First-principles data

r2SCAN on an unrelaxed geometry taken from a crystal predicts that gaseous Hf(C12H14NO)2(NMe2)2 (C12H14NO has SMILES CC([O-])=CC(C)=Nc1ccc(C)cc1) (from the crystal with space group P21/c, 4 formula units per primitive cell) has an energy of the S = 1 state relative to the S = 0 state of 238 kJ/mol.
transition-state theory on r2SCAN+rVV10 gives the reaction MoCp2H2 → C10H11Mo* + H* (by C-H scission; MoCp2H2 = bis(cyclopentadienyl)dihydridomolybdenum) at a full inhibitor layer of butanethiol (bound by BuSH → C4H9S* + ½ H2; 5.9 per nm²), less one molecule per cell, on bare Mo(110) (1.54 nm² cell, gas at 10 Pa) (remark: not checked against measurements; assumes that the H is carried off; from a constrained structure, not a true saddle; the inhibitors move aside, over an unknown barrier; the top may be a constrained point on the way into the layer; with estimated vibrations) a log10 of the net rate per site in s⁻¹, ignoring competing reactions (150 °C) of -9.8, a log10 of the net rate per site in s⁻¹, ignoring competing reactions (250 °C) of -8.1 and a log10 of the net rate per site in s⁻¹, ignoring competing reactions (350 °C) of -7.0.